First-principles data

crystal  method  remark  thermochemical threshold at 0 K [eV]
the gas-phase dissociative electron attachment e⁻ + AsMe2(iPr) → AsMe(iPr)⁻ + CH3  ωB97M-V//ωB97X-D3(BJ)  not checked against measurements  1.99